Relaxed structures from a DFT study of these cases:
- Pt on Si's site with added H near the interface of Si4O5N2 on Si(001)
- Pt on Si's site near the interface of Si4O5N2 on Si(001)

They can include metastable forms and reference structures, such as a clean host or a free molecule. Learned potentials proposed many of the starting structures, and made any amorphous part.

A periodic cell (H6N22O54PtSi153, charge -1, net moment 3 μB), relaxed in r2SCAN:
236
Lattice="11.5491 0 0 0 11.5491 0 -0.5436 -0.5228 28.8671" pbc="T T T"
O 10.913 7.292 0.16
O 0.397 11.349 0.296
O 3.304 11.32 0.319
Si 10.302 11.416 0.5
Si 9.3 3.841 0.566
O 5.146 6.024 0.588
Si 4.571 7.535 0.65
Si 4.947 11.251 0.625
Si 2.196 3.558 0.654
Si 5.196 3.283 0.826
Si 9.47 7.447 1.004
Si 2.272 7.588 1.014
Si 1.847 11.35 1.118
Si 9.562 1.788 1.81
O 5.559 8.073 1.829
Si 5.47 5.237 2.035
Si 1.793 5.525 2.021
Si 9.553 9.579 1.962
Si 5.485 1.456 2.132
Si 1.839 1.825 2.229
Si 9.379 5.514 2.225
Si 5.535 9.662 2.286
Si 1.818 9.423 2.378
Si 7.583 1.718 3.262
Si 11.355 1.856 3.41
Si 7.389 5.603 3.414
Si 11.403 5.557 3.426
Si 7.616 9.651 3.392
Si 3.649 5.559 3.506
Si 11.339 9.454 3.515
Si 3.697 1.721 3.631
Si 3.689 9.564 3.739
Si 7.492 3.648 4.731
Si 7.497 7.607 4.706
Si 7.581 -0.067 4.82
Si 11.355 7.496 4.814
Si 11.362 11.447 4.785
Si 3.698 3.684 4.915
Si 11.38 3.7 4.856
Si 3.697 7.511 4.876
Si 3.64 11.445 5.053
Si 9.406 7.529 6.138
Si 9.476 -0.107 6.195
Si 1.745 3.681 6.238
Si 5.642 3.671 6.218
Si 9.413 3.698 6.152
Si 1.734 7.532 6.19
Si 5.639 7.554 6.188
Si 5.656 11.425 6.226
Si 1.667 11.434 6.258
Si 9.417 5.62 7.535
Si 1.708 9.473 7.54
Si 9.443 9.477 7.512
Si 1.722 1.781 7.618
Si 5.623 1.767 7.599
Si 9.452 1.799 7.566
Si 1.744 5.626 7.582
Si 5.646 5.624 7.557
Si 5.615 9.48 7.557
Si 3.677 1.751 8.931
Si 7.538 1.762 8.943
Si 3.696 5.636 8.925
Si 7.537 5.625 8.948
Si 11.349 5.627 8.923
Si 3.647 9.495 8.879
Si 7.538 9.487 8.914
Si 11.355 9.483 8.908
Si 11.358 1.783 8.958
Si -0.177 -0.157 10.31
Si 3.658 -0.169 10.296
Si 7.525 -0.157 10.317
Si -0.174 3.696 10.3
Si 3.683 3.678 10.27
Si 7.517 3.682 10.283
Si -0.177 7.579 10.27
Si 3.66 7.598 10.267
Si 7.531 7.575 10.279
Si 9.435 3.646 11.623
Si 5.594 3.69 11.644
Si 9.462 7.609 11.63
Si 5.588 7.679 11.616
Si 1.755 -0.182 11.693
Si 5.572 -0.168 11.666
Si 9.454 -0.161 11.683
Si 1.77 3.66 11.65
Si 1.738 7.575 11.658
Si 9.477 5.617 12.848
Si 5.528 5.71 12.852
Si 5.553 1.752 13.022
Si 1.759 5.599 12.967
Si 1.752 1.746 13.066
Si 9.441 1.756 13.056
Si 1.837 9.462 13.095
Si 5.586 9.532 13.126
Si 9.449 9.493 13.084
Si 7.509 5.782 14.047
Si -0.213 5.441 14.252
Si 3.69 5.694 14.326
Si -0.186 1.7 14.441
Si 7.475 1.723 14.382
Si -0.135 9.417 14.385
Si 3.672 1.798 14.459
Pt 3.71 9.443 14.519
Si 7.542 9.628 14.504
Si 7.322 3.86 15.286
Si -0.117 7.367 15.531
Si 7.517 7.557 15.596
Si 3.603 3.81 15.741
Si -0.178 -0.248 15.811
Si 3.734 -0.139 15.8
Si -0.268 3.607 15.833
Si 3.729 7.51 15.875
Si 7.612 -0.02 16.054
Si 9.062 3.858 16.747
Si 5.613 4.444 16.801
Si 9.484 7.086 16.765
Si 1.697 6.876 16.931
Si 1.757 0.195 17.017
Si 5.761 6.799 16.952
H 1.682 1.693 17.052
Si 1.697 4.371 17.067
Si 5.561 -0.037 17.305
N 9.286 5.428 17.411
Si 9.678 -0.042 17.468
O 8.303 2.765 17.792
O 1.358 7.83 18.242
O 5.372 10.123 18.234
N 5.654 1.343 18.45
O 6.036 3.953 18.352
N 9.767 7.634 18.414
O 10.236 1.114 18.536
O 6.285 6.962 18.513
O 9.469 10.238 18.468
Si 6.898 2.6 18.614
O 1.98 3.71 18.559
Si 9.699 6.006 18.941
Si 1.841 -0.053 19.349
Si 9.383 8.935 19.419
O 11.128 5.441 19.464
N 3.554 -0.105 19.635
O 3.411 8.667 19.574
Si 4.426 9.94 19.559
Si 1.803 8.373 19.688
Si 4.539 1.317 19.799
Si 7.136 7.058 19.884
Si 10.865 1.321 20.033
N 1.041 1.488 19.961
Si 1.919 3.036 20.033
N 7.796 8.661 20.019
O 7.402 2.325 20.123
N 8.486 5.921 20.126
N 1.18 9.99 20.053
N 3.481 2.525 20.582
O 1.353 7.103 20.693
O 7.555 -0.304 20.816
Si 0.444 5.701 20.817
O 10.365 9.025 20.767
O 5.405 9.698 20.829
O 10.601 -0.003 20.92
O 10.143 2.501 20.894
H 6.151 6.831 20.944
O 1.323 4.295 20.983
Si 7.011 9.741 21.07
Si 7.044 1.184 21.24
Si -0.106 10.193 21.176
N 5.365 1.157 21.361
Si 9.013 5.642 21.727
N 10.746 5.866 22.032
H 2.892 0.526 22.102
Si 3.874 1.613 22.078
O 8.623 4.155 22.233
Si 9.251 2.67 22.259
O 7.997 1.648 22.464
O 8.102 6.686 22.571
O 7.318 9.268 22.608
O 0.536 10.368 22.672
Si 7.231 7.815 23.317
O 5.642 7.424 23.37
O 10.177 2.449 23.559
O 3.942 2.052 23.653
H 1.283 4.761 23.719
Si 10.957 6.161 23.716
O 10.794 7.747 24.07
Si 1.007 10.89 24.157
H 7.071 4.389 24.331
N 0.86 5.465 24.309
O 3.227 8.091 24.337
O 2.515 -0.069 24.377
O 9.652 5.534 24.471
O 0.055 0.555 24.627
Si 4.708 7.514 24.688
Si 3.58 1.042 24.916
Si 10.489 1.673 24.936
N 7.834 7.751 24.923
N 0.877 9.485 25.126
N 7.109 4.954 25.169
Si 8.384 6.088 25.318
Si 10.904 8.757 25.34
O 4.915 0.274 25.421
O 4.599 6.029 25.375
O 9.788 9.919 25.431
Si 2.196 8.504 25.543
O 9.21 0.928 25.6
N 5.377 8.623 25.821
O 11.006 2.787 25.975
Si 1.349 5.551 25.963
Si 7.058 8.834 26.035
N 7.272 10.557 26.023
O 3.03 1.95 26.139
Si 5.732 5.146 26.167
O 1.812 7.078 26.219
Si 8.9 11.021 26.24
O 2.477 4.471 26.392
Si 5.931 -0.078 26.654
O 10.879 7.916 26.718
O 2.958 9.384 26.652
N 5.096 3.674 26.793
N 8.867 6.158 26.945
Si 3.402 3.288 27.015
N 0.003 5.258 27.005
Si 4.452 9.105 27.172
O 6.49 1.301 27.301
Si -0.394 3.618 27.346
O 6.292 6.036 27.417
Si 10.457 6.512 27.423
O 7.451 8.385 27.554
O 9.227 11.015 27.833
Si 6.078 2.755 27.929
N 5.099 10.541 27.88
Si 7.625 6.798 27.95
O 0.724 2.834 28.198
O 4.371 7.888 28.215
O 9.888 3.596 28.315
O 7.433 3.449 28.474
H 1.209 7.31 28.526
N 3.19 2.989 28.729

A periodic cell (H6N22O54PtSi153, charge +2), relaxed in r2SCAN:
236
Lattice="11.5491 0 0 0 11.5491 0 -0.5436 -0.5228 28.8671" pbc="T T T"
O 10.912 7.295 0.17
O 3.304 11.33 0.33
O 0.392 11.352 0.304
Si 10.297 11.42 0.485
Si 2.196 3.555 0.644
Si 9.294 3.847 0.562
O 5.148 6.023 0.592
Si 4.57 7.534 0.648
Si 4.947 11.253 0.614
Si 5.199 3.279 0.816
Si 9.463 7.447 0.996
Si 2.266 7.587 0.998
Si 1.843 11.351 1.114
Si 9.551 1.79 1.802
O 5.536 8.067 1.852
Si 9.541 9.58 1.948
Si 5.465 5.231 2.031
Si 1.784 5.526 2.01
Si 5.483 1.456 2.134
Si 1.829 1.829 2.228
Si 9.368 5.517 2.224
Si 5.524 9.662 2.283
Si 1.81 9.416 2.368
Si 7.579 1.72 3.254
Si 11.34 1.858 3.397
Si 7.382 5.606 3.41
Si 11.392 5.558 3.412
Si 7.609 9.654 3.379
Si 3.636 5.559 3.493
Si 11.326 9.456 3.497
Si 3.689 1.722 3.62
Si 3.675 9.567 3.732
Si 7.483 3.651 4.724
Si 7.484 7.612 4.693
Si 7.57 -0.065 4.809
Si 11.361 3.704 4.847
Si 11.343 7.497 4.797
Si 11.348 11.447 4.769
Si 3.68 3.686 4.904
Si 3.685 7.51 4.861
Si 3.626 11.448 5.042
Si 9.394 7.531 6.12
Si 1.649 -0.111 6.238
Si 9.464 -0.105 6.181
Si 1.723 3.683 6.221
Si 5.628 3.673 6.198
Si 9.4 3.703 6.152
Si 1.719 7.532 6.168
Si 5.626 7.554 6.169
Si 5.645 11.429 6.207
Si 5.629 5.625 7.534
Si 9.397 5.633 7.532
Si 1.69 9.475 7.511
Si 5.602 9.482 7.529
Si 9.426 9.476 7.494
Si 1.699 1.782 7.596
Si 5.605 1.771 7.575
Si 9.432 1.79 7.562
Si 1.724 5.629 7.562
Si 3.631 9.498 8.837
Si 3.656 1.772 8.894
Si 7.511 1.771 8.929
Si 11.344 1.794 8.945
Si 3.679 5.622 8.892
Si 7.507 5.625 8.936
Si 11.335 5.615 8.91
Si 7.518 9.489 8.893
Si 11.344 9.485 8.884
Si 3.632 -0.159 10.231
Si 3.633 7.597 10.207
Si 11.322 7.587 10.244
Si 7.508 -0.158 10.292
Si 11.321 -0.164 10.286
Si -0.187 3.695 10.298
Si 3.669 3.681 10.256
Si 7.508 3.685 10.272
Si 7.505 7.585 10.261
Si 1.747 -0.117 11.642
Si 5.526 -0.099 11.617
Si 9.422 3.643 11.613
Si 1.764 3.655 11.639
Si 5.583 3.693 11.623
Si 1.729 7.505 11.606
Si 5.535 7.641 11.583
Si 9.425 7.6 11.626
Si 9.418 -0.143 11.686
Si 9.471 5.609 12.84
Si 5.525 5.698 12.848
Si 1.485 9.462 12.84
Si 5.56 1.776 13.02
Si 1.735 5.576 12.979
Si 5.628 9.569 12.985
Si 1.738 1.757 13.077
Si 9.436 1.77 13.062
Si 9.369 9.494 13.054
Si 7.506 5.781 14.035
Si -0.234 5.429 14.259
Si 3.687 5.662 14.306
Si -0.192 1.702 14.45
Si 3.682 1.723 14.439
Si 7.474 1.733 14.391
Si -0.215 9.42 14.428
Si 7.495 9.665 14.612
Pt 4.927 9.289 15.176
Si 7.336 3.874 15.289
Si -0.148 7.353 15.532
Si 7.519 7.537 15.593
Si 3.601 3.77 15.743
Si -0.163 -0.232 15.824
Si 3.833 -0.25 15.801
Si -0.279 3.604 15.846
Si 3.714 7.408 15.962
Si 7.655 0.038 16.113
Si 9.06 3.865 16.773
Si 5.612 4.417 16.802
Si 9.479 7.089 16.807
H 1.929 1.542 16.945
Si 1.819 0.041 17.011
Si 5.79 6.789 16.999
Si 1.641 6.886 16.969
Si 1.698 4.345 17.072
Si 5.624 -0.033 17.374
N 9.289 5.435 17.425
Si 9.709 -0.034 17.503
O 8.296 2.768 17.795
O 6.033 3.956 18.345
O 1.348 7.852 18.257
O 5.416 10.118 18.267
N 9.768 7.64 18.429
O 10.261 1.134 18.532
N 5.658 1.356 18.465
O 1.994 3.682 18.541
O 6.314 6.958 18.529
O 9.476 10.236 18.47
Si 6.904 2.609 18.644
Si 9.709 6.01 18.972
Si 1.864 -0.076 19.38
Si 9.387 8.943 19.447
O 11.15 5.454 19.457
N 3.578 -0.11 19.629
O 3.425 8.663 19.552
Si 4.444 9.932 19.591
Si 1.817 8.37 19.719
Si 4.547 1.319 19.831
N 1.064 1.469 19.931
Si 7.153 7.058 19.929
Si 10.884 1.322 20.045
Si 1.936 3.025 20.037
N 7.8 8.666 20.034
O 7.409 2.333 20.14
N 8.495 5.916 20.141
N 1.2 9.983 20.082
N 3.493 2.524 20.587
O 1.376 7.089 20.693
O 7.553 -0.3 20.809
Si 0.454 5.693 20.832
O 10.381 9.024 20.774
O 10.61 -0.011 20.902
O 10.166 2.504 20.894
O 5.412 9.688 20.858
O 1.327 4.28 20.962
H 6.139 6.825 20.955
Si 7.021 9.746 21.101
Si -0.097 10.194 21.205
Si 7.058 1.185 21.265
N 5.376 1.161 21.376
Si 9.024 5.64 21.755
N 10.759 5.863 22.037
H 2.904 0.531 22.103
Si 3.885 1.619 22.106
O 8.632 4.147 22.231
Si 9.276 2.67 22.273
O 8.028 1.64 22.471
O 8.103 6.701 22.557
O 7.341 9.277 22.627
O 0.537 10.388 22.688
Si 7.239 7.819 23.336
O 5.65 7.438 23.369
O 10.213 2.45 23.557
O 3.95 2.06 23.67
Si 10.97 6.162 23.731
H 1.215 4.674 23.776
O 10.812 7.746 24.076
Si 1.015 10.898 24.185
H 7.081 4.369 24.344
N 0.869 5.458 24.316
O 3.232 8.099 24.338
O 2.526 -0.067 24.376
O 9.647 5.534 24.455
O 0.071 0.566 24.655
Si 4.71 7.516 24.687
Si 3.585 1.041 24.933
Si 10.495 1.678 24.947
N 7.844 7.745 24.934
N 0.883 9.489 25.137
N 7.112 4.949 25.171
Si 8.388 6.08 25.325
Si 10.91 8.759 25.348
O 4.923 0.277 25.428
O 4.601 6.029 25.369
O 9.793 9.922 25.424
Si 2.202 8.507 25.546
O 9.206 0.932 25.585
N 5.384 8.62 25.826
O 10.988 2.804 25.983
Si 1.354 5.554 25.971
Si 7.065 8.833 26.043
N 7.277 10.554 26.024
O 3.027 1.946 26.151
Si 5.732 5.146 26.162
O 1.812 7.082 26.218
Si 8.903 11.025 26.228
O 2.479 4.473 26.403
Si 5.942 -0.077 26.655
O 10.876 7.922 26.727
O 2.963 9.382 26.662
N 5.097 3.673 26.792
Si 3.404 3.289 27.014
N 0.011 5.264 27.02
N 8.872 6.149 26.951
Si 4.459 9.104 27.172
O 6.503 1.299 27.307
Si -0.394 3.626 27.353
O 6.288 6.035 27.416
Si 10.46 6.516 27.43
O 7.458 8.383 27.562
O 9.231 11.027 27.824
Si 6.084 2.755 27.917
Si 7.622 6.794 27.944
N 5.104 10.543 27.884
O 0.724 2.828 28.195
O 4.384 7.899 28.232
O 9.902 3.607 28.343
O 7.432 3.458 28.472
H 1.2 7.319 28.514
N 3.192 2.987 28.734

A periodic cell (H6N22O54PtSi153, charge -1, net moment 1 μB), relaxed in r2SCAN:
236
Lattice="11.5491 0 0 0 11.5491 0 -0.5436 -0.5228 28.8671" pbc="T T T"
O 10.903 7.299 0.16
O 3.289 11.343 0.319
O 0.383 11.369 0.301
Si 10.287 11.433 0.496
Si 9.293 3.851 0.574
O 5.133 6.035 0.597
Si 4.932 11.261 0.62
Si 2.188 3.566 0.654
Si 4.56 7.547 0.655
Si 5.189 3.292 0.831
Si 9.459 7.458 1.001
Si 2.258 7.606 1.017
Si 1.833 11.369 1.123
Si 9.544 1.801 1.819
O 5.533 8.086 1.846
Si 5.454 5.248 2.044
Si 1.775 5.54 2.022
Si 9.534 9.594 1.959
Si 5.468 1.466 2.141
Si 1.819 1.844 2.24
Si 9.361 5.53 2.231
Si 5.513 9.679 2.291
Si 1.8 9.441 2.382
Si 7.563 1.741 3.274
Si 11.332 1.88 3.424
Si 7.371 5.625 3.423
Si 11.383 5.577 3.437
Si 7.596 9.673 3.394
Si 3.627 5.576 3.512
Si 11.317 9.478 3.519
Si 3.676 1.742 3.639
Si 3.667 9.586 3.747
Si 7.468 3.674 4.749
Si 7.471 7.632 4.713
Si 11.335 -0.079 4.797
Si 7.557 -0.046 4.829
Si 11.328 7.521 4.822
Si 3.667 3.706 4.926
Si 11.344 3.725 4.879
Si 3.672 7.532 4.883
Si 3.614 -0.081 5.062
Si 9.376 7.562 6.149
Si 5.629 -0.098 6.234
Si 9.446 -0.076 6.209
Si 5.61 3.699 6.229
Si 9.375 3.733 6.192
Si 1.707 7.56 6.198
Si 5.612 7.581 6.197
Si 1.639 -0.089 6.269
Si 1.714 3.708 6.255
Si 9.406 9.509 7.527
Si 1.686 1.806 7.632
Si 5.587 1.794 7.608
Si 9.407 1.82 7.598
Si 1.71 5.659 7.596
Si 5.611 5.654 7.568
Si 9.376 5.673 7.571
Si 1.677 9.5 7.552
Si 5.581 9.508 7.567
Si 3.643 1.782 8.942
Si 3.662 5.676 8.938
Si 11.32 5.68 8.949
Si 3.614 9.527 8.893
Si 7.498 9.522 8.931
Si 11.319 9.52 8.917
Si 7.482 1.78 8.979
Si 11.323 1.817 8.978
Si 7.481 5.676 8.983
Si 3.613 -0.137 10.31
Si 11.321 -0.127 10.325
Si 3.657 3.716 10.273
Si 7.494 3.716 10.298
Si 11.344 3.742 10.31
Si 3.616 7.636 10.289
Si 7.444 7.635 10.324
Si 11.338 7.638 10.305
Si 7.444 -0.143 10.366
Si 1.745 3.728 11.648
Si 5.57 3.734 11.646
Si 9.414 3.664 11.645
Si 9.398 7.626 11.628
Si 5.483 -0.186 11.74
Si 1.708 -0.143 11.699
Si 9.396 -0.14 11.693
Si 1.712 7.661 11.701
Si 5.499 7.771 11.697
Si 9.451 5.641 12.861
Si 5.511 5.76 12.855
Si 1.719 1.805 13.036
Si 5.556 1.787 13.008
Si 1.741 5.668 12.975
Si 9.44 1.767 13.082
Si 9.316 9.5 13.064
Si 1.783 9.552 13.173
Si 5.277 9.576 13.332
Si 7.486 5.803 14.067
Si -0.23 5.473 14.257
Si 3.685 5.852 14.315
Si -0.27 9.446 14.349
Si 7.466 1.742 14.391
Si 3.657 1.984 14.371
Si -0.167 1.706 14.466
Si 7.407 9.63 14.507
Pt 3.417 9.685 14.918
Si 7.311 3.874 15.302
Si -0.135 7.407 15.523
Si 7.499 7.574 15.622
Si 3.594 3.954 15.667
Si -0.13 -0.269 15.807
Si -0.275 3.623 15.828
Si 3.713 7.595 15.946
Si 7.629 -0.03 16.029
Si 3.639 0.634 16.261
Si 9.062 3.871 16.755
Si 5.6 4.453 16.811
Si 9.486 7.102 16.77
Si 1.925 10.708 16.762
Si 1.678 6.866 16.924
Si 1.692 4.385 17.029
Si 5.753 6.812 16.982
Si 5.64 -0.015 17.338
H 3.352 1.737 17.259
Si 9.707 -0.075 17.437
N 9.289 5.443 17.403
O 8.319 2.809 17.832
O 5.409 10.083 18.157
O 1.336 7.732 18.283
O 5.999 3.916 18.35
N 9.8 7.626 18.418
O 10.193 1.105 18.499
N 5.788 1.284 18.539
O 2.021 3.683 18.489
O 6.29 6.956 18.539
O 9.501 10.216 18.451
Si 6.929 2.615 18.665
Si 9.722 6 18.937
Si 1.899 -0.214 19.176
Si 9.422 8.927 19.421
O 11.142 5.41 19.453
O 3.457 8.597 19.519
Si 4.465 9.881 19.491
N 3.599 -0.162 19.56
N 1.093 1.382 19.728
Si 1.848 8.289 19.698
Si 4.576 1.255 19.799
Si 1.949 2.952 19.934
Si 7.166 7.055 19.895
Si 10.917 1.27 19.953
N 7.834 8.656 20.013
N 8.509 5.912 20.123
N 1.242 9.906 20.06
O 7.418 2.389 20.191
N 3.493 2.461 20.545
O 1.42 7.009 20.707
O 7.573 -0.305 20.803
Si 0.476 5.625 20.802
O 10.401 9.006 20.77
O 5.438 9.671 20.77
O 10.677 -0.039 20.86
O 10.232 2.446 20.866
O 1.319 4.185 20.914
H 6.19 6.837 20.963
Si 7.036 9.736 21.051
Si -0.045 10.161 21.162
Si 7.066 1.183 21.25
N 5.381 1.121 21.38
Si 9.042 5.614 21.72
N 10.781 5.83 22.025
H 2.9 0.481 22.078
Si 3.874 1.577 22.062
Si 9.317 2.629 22.222
O 8.681 4.113 22.198
O 8.064 1.608 22.458
O 8.122 6.652 22.573
O 7.324 9.247 22.589
O 0.559 10.367 22.671
Si 7.243 7.793 23.302
O 5.652 7.409 23.367
O 10.237 2.429 23.534
O 3.924 2.04 23.634
H 1.273 4.717 23.747
Si 10.973 6.145 23.709
O 10.806 7.733 24.061
Si 1.022 10.88 24.16
H 7.077 4.373 24.336
N 0.871 5.451 24.316
O 3.233 8.08 24.336
O 2.53 -0.086 24.381
O 9.662 5.523 24.466
O 0.077 0.543 24.65
Si 4.715 7.505 24.684
Si 3.584 1.04 24.91
Si 10.505 1.665 24.927
N 7.841 7.743 24.912
N 0.882 9.472 25.123
N 7.115 4.945 25.169
Si 8.392 6.08 25.311
Si 10.908 8.745 25.331
O 4.927 0.285 25.417
O 4.605 6.022 25.373
O 9.792 9.909 25.428
Si 2.201 8.493 25.541
O 9.215 0.92 25.572
N 5.382 8.618 25.817
O 10.991 2.786 25.977
Si 1.349 5.545 25.97
Si 7.065 8.832 26.022
N 7.275 10.556 26.018
O 3.034 1.949 26.134
Si 5.737 5.14 26.167
O 1.815 7.072 26.222
Si 8.905 11.021 26.228
O 2.478 4.467 26.398
Si 5.935 -0.076 26.653
O 10.88 7.907 26.711
O 2.963 9.375 26.651
N 5.098 3.67 26.796
N 8.868 6.152 26.941
Si 3.403 3.284 27.016
N 0.004 5.254 27.013
Si 4.458 9.102 27.17
O 6.493 1.299 27.312
Si -0.401 3.614 27.348
O 6.292 6.033 27.417
Si 10.455 6.51 27.424
O 7.458 8.383 27.541
O 9.226 11.033 27.824
Si 6.077 2.755 27.935
Si 7.625 6.798 27.942
N 5.095 10.544 27.878
O 0.721 2.829 28.195
O 4.379 7.89 28.22
O 9.889 3.598 28.33
O 7.43 3.455 28.476
H 1.196 7.332 28.53
N 3.185 2.992 28.732

A periodic cell (H6N22O54PtSi153, charge -4), relaxed in r2SCAN:
236
Lattice="11.5491 0 0 0 11.5491 0 -0.5436 -0.5228 28.8671" pbc="T T T"
O 10.907 7.297 0.153
O 0.421 11.333 0.226
O 3.298 11.315 0.275
Si 10.329 11.421 0.498
Si 9.29 3.829 0.562
O 5.144 6.024 0.575
Si 4.563 7.533 0.638
Si 4.937 11.255 0.628
Si 2.204 3.565 0.666
Si 5.194 3.282 0.836
Si 9.467 7.456 1.018
Si 2.271 7.589 1.018
Si 1.848 11.35 1.094
Si 9.553 1.777 1.787
O 5.569 8.09 1.785
Si 5.47 5.234 2.031
Si 1.784 5.523 2.016
Si 9.552 9.597 1.956
Si 5.479 1.448 2.121
Si 1.828 1.824 2.21
Si 9.374 5.506 2.212
Si 5.543 9.67 2.276
Si 1.819 9.432 2.375
Si 7.575 1.727 3.228
Si 11.345 1.85 3.388
Si 7.384 5.61 3.403
Si 11.394 5.571 3.413
Si 7.619 9.648 3.383
Si 3.645 5.564 3.494
Si 11.337 9.46 3.515
Si 3.688 1.729 3.612
Si 3.695 9.567 3.731
Si 7.467 3.647 4.719
Si 7.497 7.608 4.715
Si 7.582 -0.057 4.806
Si 11.363 3.708 4.835
Si 11.34 7.501 4.824
Si 11.356 11.454 4.79
Si 3.682 3.689 4.907
Si 3.685 7.516 4.882
Si 3.643 11.452 5.045
Si 9.394 3.708 6.13
Si 9.464 -0.103 6.199
Si 1.724 3.694 6.227
Si 5.627 3.689 6.215
Si 1.721 7.543 6.196
Si 9.396 7.535 6.154
Si 5.632 7.56 6.191
Si 5.657 11.433 6.221
Si 1.667 -0.112 6.255
Si 9.451 1.819 7.548
Si 9.394 5.615 7.525
Si 1.7 9.479 7.542
Si 9.424 9.483 7.514
Si 1.713 1.796 7.607
Si 5.617 1.781 7.589
Si 1.721 5.63 7.577
Si 5.62 5.63 7.557
Si 5.603 9.489 7.552
Si 3.669 1.768 8.92
Si 7.541 1.797 8.927
Si 3.673 5.647 8.928
Si 11.318 5.606 8.909
Si 3.638 9.5 8.884
Si 7.522 9.502 8.919
Si 11.337 9.484 8.906
Si 11.348 1.782 8.954
Si 7.512 5.654 8.954
Si 11.316 7.554 10.239
Si -0.174 -0.155 10.312
Si 3.649 -0.149 10.284
Si 7.539 -0.12 10.292
Si -0.173 3.69 10.314
Si 3.671 3.69 10.277
Si 7.502 3.709 10.29
Si 3.624 7.599 10.276
Si 7.473 7.602 10.312
Si 5.593 -0.082 11.608
Si 9.426 3.647 11.628
Si 1.668 7.527 11.608
Si 9.428 7.612 11.629
Si 9.453 -0.166 11.68
Si 1.77 3.63 11.675
Si 5.579 3.756 11.657
Si 5.521 7.762 11.664
Si 1.756 11.312 11.689
Si 9.449 5.621 12.859
Si 5.481 5.774 12.888
Si 5.553 1.804 13.01
Si 1.747 5.586 12.977
Si 1.901 9.36 13.027
Si 1.778 1.695 13.078
Si 9.445 1.748 13.058
Si 9.44 9.488 13.096
Si 5.473 9.71 13.123
Si 7.479 5.8 14.069
Si -0.233 5.422 14.258
Si -0.094 9.377 14.338
Si -0.174 1.666 14.443
Si 7.476 1.739 14.38
Si 3.651 5.749 14.392
Si 3.707 1.779 14.488
Pt 3.682 9.42 14.538
Si 7.493 9.657 14.481
Si 7.3 3.868 15.303
Si -0.133 7.35 15.536
Si 7.447 7.586 15.614
Si 3.588 3.808 15.738
Si 3.904 -0.194 15.783
Si -0.282 3.572 15.832
Si -0.116 11.249 15.799
Si 3.624 7.573 15.971
Si 7.643 -0.009 16.051
Si 9.055 3.86 16.746
Si 9.447 7.099 16.743
Si 5.589 4.456 16.813
Si 1.865 0.116 16.967
H 1.81 1.619 17.016
Si 1.657 6.808 16.963
Si 5.679 6.812 16.978
Si 1.671 4.341 17.062
Si 5.615 -0.011 17.332
Si 9.719 -0.055 17.435
N 9.28 5.436 17.406
O 8.313 2.792 17.837
O 1.319 7.775 18.285
O 5.424 10.146 18.28
O 6.029 3.971 18.378
N 9.756 7.641 18.405
O 10.259 1.109 18.52
N 5.688 1.355 18.503
O 6.281 6.955 18.532
O 9.477 10.254 18.48
Si 6.904 2.632 18.643
O 1.981 3.678 18.561
Si 9.704 6.017 18.925
Si 1.863 -0.071 19.316
Si 9.386 8.942 19.408
O 11.13 5.454 19.47
O 3.417 8.668 19.568
Si 4.441 9.941 19.565
N 3.57 -0.107 19.661
Si 1.809 8.357 19.689
Si 4.553 1.315 19.817
Si 7.144 7.06 19.881
Si 10.88 1.308 20.013
N 1.056 1.466 19.953
Si 1.923 3.018 20.029
N 7.803 8.667 20.025
N 8.498 5.927 20.125
N 1.193 9.979 20.051
O 7.405 2.361 20.165
N 3.484 2.522 20.599
O 1.375 7.093 20.729
O 7.548 -0.298 20.828
Si 0.454 5.697 20.816
O 10.372 9.021 20.764
O 10.608 -0.009 20.913
O 10.161 2.488 20.887
O 5.403 9.685 20.854
O 1.321 4.282 20.983
H 6.179 6.836 20.961
Si 7.012 9.741 21.071
Si -0.096 10.189 21.161
Si 7.046 1.194 21.252
N 5.37 1.159 21.392
Si 9.023 5.638 21.718
N 10.753 5.859 22.034
H 2.894 0.521 22.113
Si 3.871 1.611 22.087
Si 9.267 2.661 22.248
O 8.64 4.148 22.227
O 8.016 1.64 22.476
O 8.113 6.675 22.577
O 7.329 9.265 22.611
O 0.54 10.368 22.665
Si 7.239 7.808 23.312
O 5.649 7.42 23.364
O 10.195 2.446 23.551
O 3.929 2.058 23.661
H 1.281 4.759 23.716
Si 10.957 6.156 23.715
O 10.792 7.745 24.059
Si 1.01 10.885 24.15
H 7.085 4.379 24.33
N 0.861 5.463 24.308
O 3.23 8.079 24.324
O 2.516 -0.075 24.375
O 9.655 5.531 24.474
O 0.061 0.551 24.625
Si 4.714 7.509 24.683
Si 3.579 1.04 24.921
Si 10.495 1.672 24.933
N 7.837 7.748 24.919
N 0.878 9.476 25.112
N 7.112 4.953 25.161
Si 8.385 6.087 25.321
Si 10.903 8.752 25.332
O 4.916 0.27 25.411
O 4.606 6.023 25.363
O 9.791 9.919 25.416
Si 2.199 8.497 25.531
O 9.214 0.922 25.584
N 5.377 8.623 25.809
O 11.013 2.786 25.968
Si 1.348 5.545 25.965
Si 7.058 8.833 26.03
N 7.274 10.555 26.011
O 3.025 1.946 26.137
Si 5.736 5.139 26.166
O 1.816 7.075 26.207
Si 8.903 11.018 26.24
O 2.482 4.467 26.374
O 2.963 9.39 26.624
Si 5.93 -0.083 26.653
O 10.881 7.91 26.704
N 5.097 3.669 26.779
N 8.867 6.161 26.942
Si 3.403 3.286 27.02
N 0 5.257 26.998
Si 4.45 9.103 27.167
O 6.491 1.3 27.279
Si -0.391 3.612 27.351
O 6.298 6.041 27.401
Si 10.456 6.511 27.426
O 7.45 8.383 27.544
O 9.235 11.009 27.821
Si 6.074 2.749 27.934
N 5.098 10.534 27.869
Si 7.627 6.799 27.96
O 0.747 2.849 28.181
O 4.35 7.865 28.178
O 9.881 3.578 28.296
O 7.441 3.452 28.427
H 1.206 7.325 28.53
N 3.196 2.991 28.719
